According to r2SCAN+rVV10, single V atom on freestanding 1T-HfS₂ monolayer with two S vacancies at nearest sites on opposite faces (remark: not checked against measurements) has a trans-sheet penetration energy barrier measured from the as-landed position of 1.96 eV.

At the rev-vdW-DF2 on r2SCAN+rVV10 geometries level, one Sb atom on free-standing monolayer GaS with one S vacancy in the upper face (remark: not checked against measurements; may not be converged) shows an activation energy for passing through the sheet from above, starting from the landing site of 3.59 eV and a through-layer migration barrier for an atom landing on the lower face, relative to its landing site of 1.13 eV.